r2SCAN predicts that TiMo2AlC2 MAX phase has a Drude plasma frequency in the a direction of 3.7 eV and a plasma frequency ωp along c of 2.4 eV.
HSE06 + SOC predicts that BiScS3 [P21/m] has an intrinsic Seebeck coefficient at 900 K with DOS scattering of 86 uV/K.
HSE06 predicts that the Ge 3d5/2 core level of Li2SrGeS4 [I-42m] has a core-level binding energy referenced to the VBM of 28.99 eV.
r2SCAN gives La2TeO6 [P212121] (at 300 K) a κL,a of 3.0 W/m-K, a b-direction phonon thermal conductivity kph of 3.0 W/m-K and a c-axis lattice thermal conductivity of 2.8 W/m-K.
r2SCAN gives Sr2PtRuO6 [C2/m] a phonon free energy Fph(50 K) of 59 meV per atom, a phonon free energy Fph(100 K) of 57 meV per atom, a phonon free energy Fph(200 K) of 46 meV per atom, a phonon free energy Fph(298 K) of 26 meV per atom, a phonon free energy Fph(600 K) of -70 meV per atom and a phonon free energy Fph(1000 K) of -255 meV per atom.
HSE06 predicts that the Pd 3d5/2 core level of Hf2Pd2AlSb [I-42d] has a core-level binding energy referenced to the VBM of 335.25 eV.
r2SCAN+U gives Zn2CoO4 [P4122] (at 300 K) a κL ∥ a (within one 100 nm grain) of 5.2 W/m-K, a κL along b in a single 100 nm grain of 5.2 W/m-K and a κL along c in a single 100 nm grain of 5.6 W/m-K.
r2SCAN+rVV10 gives GaGeSe [R-3m] (at 600 K) a median phonon mean free path for heat conduction of 43 nm, a κ-weighted median phonon speed of 2.1 km/s and a median τph (heat carriers) of 20 ps.
r2SCAN gives RbZn4P3 [P4/mmm] an rms vibrational amplitude of rubidium in the c direction at 298 K of 0.154 Å, an rms displacement of Rb perpendicular to c at 298 K of 0.151 Å, an rms vibrational amplitude of zinc in the c direction at 298 K of 0.137 Å, an rms displacement of Zn perpendicular to c at 298 K of 0.111 Å, an rms vibrational amplitude of phosphorus in the c direction at 298 K of 0.106 Å and an rms displacement of P perpendicular to c at 298 K of 0.099 Å.
r2SCAN + SOC predicts that YCu2InO4 [P-3m1] (remark: The undoped crystal's own electrons and holes change the coefficient by 10 μV/K or more up to 10¹⁸ per cm³ at 600 K and up to 10¹⁹ at 900 K, and the second set's often at heavier doping and lower temperature too. Those values, of which some even have their sign reversed, hang on the gap, and on giving electrons and holes the same relaxation time. r2SCAN usually makes a gap too narrow. HSE06 gives these bands a gap of 1.89 eV) has a relaxation-time-normalized electrical conductivity of the undoped crystal parallel to the a axis at 600 K of 0.0039 ×10¹⁸ per Ω m s, a relaxation-time-normalized electrical conductivity of the undoped crystal parallel to the a axis at 900 K of 0.12 ×10¹⁸ per Ω m s, a c-axis electrical conductivity per relaxation time σ/τ of the undoped material at 600 K of 0.00072 ×10¹⁸ per Ω m s and a c-axis electrical conductivity per relaxation time σ/τ of the undoped material at 900 K of 0.016 ×10¹⁸ per Ω m s.
r2SCAN gives half-Heusler FeZrTe (at 300 K) a median phonon mean free path for heat conduction of 40 nm, a κ-weighted median phonon speed of 3.1 km/s and a median τph (heat carriers) of 12 ps.
r2SCAN gives Ca2In2O5 [Ima2] an electron–LO-phonon coupling constant αe of 1.66, an electron-polaron binding energy Eb of 101 meV, an electron polaron effective mass of 0.49 m0, a hole Fröhlich parameter αh of 3.13, a polaron binding energy for holes of 193 meV and a mean polar LO phonon energy of 59 meV.